Computed values

With HSE06, we obtain for CsCl-type MgLa a DOS near EF (about ±0.2 eV) of 0.883 states/eV per atom and an average vF of 3.924 10⁵ m/s.
With HSE06, we obtain for Ca2CdZnTe2Se2 (Pmm2) a computed smallest direct gap of 1.972 eV.
Calculations on BaSr3S4 (P4/mmm) with HSE06 yield a computed smallest direct gap of 3.199 eV.
Calculations on ScTaN2O (#26) with PBEsol yield an E_form of -1.91 eV atom⁻¹.
With PBEsol, we obtain for MgCd2Hg2S5 (#44) (remark: without LO-TO splitting) a highest-frequency Γ mode without LO–TO splitting of 348 cm⁻¹.
With AM05+SOC, we obtain for half-Heusler NbIrGe (uniaxial ε_[111] = +3%, ε⊥ = 0) a computed energy band gap of 0.51 eV.
Calculations on YRh4P3 (#123) with LDA yield an E_form of -1.05 eV atom⁻¹.
Calculations on CrSnO2 (#194) (ε_biax = +1.5% in the (11-20) plane) with PBEsol+DMFT yield a largest paramagnetic-state d-shell local moment at long times of 2.944 Bohr magnetons and a maximum short-time (τ = 0) d-shell moment of 3.081 Bohr magnetons.
With r2SCAN0, we obtain for Ca2ZrTiO6 (C2/m) (on the lattice of Sr2ZrTiO6) a computed energy band gap of 5.26 eV.
Calculations on Y4Se3SCl4 (#42) (+0.75% shear deformation between [100] and [001]) with r2SCAN+D3(BJ) yield a lowest zone-center optical phonon frequency (negative if imaginary) of 62.73 cm⁻¹.
With LDA, we obtain for CsI2 (#12) (ε_biax = +2% in the (100) plane) an E_strained − E_unstrained of 2.455 meV per atom and a mean in-plane stress σ∥ (positive = tensile) of 0.403 GPa.
Calculations on ordered Mg0.6Zn0.4Se (#119) with r2SCAN+D3(BJ) yield a total (electronic + ionic) dielectric constant of 7.6.